## orthorhombic LiBaPuS3 (Cmcm)
r2SCAN meta-GGA results
me*: 10.00 mₑ

## triclinic C21H15ClO2S (P-1)
r2SCAN+rVV10 results
me*: 8.30 mₑ

## Ag4TeO5 (I4/m)
r2SCAN meta-GGA results
me*: 0.42 mₑ

## rhombohedral Ba6Lu2W3O18 (R-3m)
r2SCAN meta-GGA results
me*: 1.90 mₑ

## monoclinic FrNiO2 (C2/m)
r2SCAN+U results
me*: 13.00 mₑ

## tetragonal C12H36Br2P4Tc (I-42m)
r2SCAN+rVV10 results
me*: 16.00 mₑ

## triclinic ZnCoO3 (P-1)
r2SCAN+U results
me*: 3.30 mₑ

## triclinic Zn(AsF6)2 (P-1)
r2SCAN+rVV10 results
me*: 0.77 mₑ